First-principles data

Compound  System  Theory  Remark  Quadrupole coupling C_Q of ⁷¹Ga [MHz]
InGaZnO₄ (amorphous, quench rate = 3 K/ps)  Ga atom (bonded to 4 O at 1.81 to 1.92 Å), no defects, quench #3  HSE06 on r2SCAN geometries  such values missed their lab check; a learned potential made the glass  17.1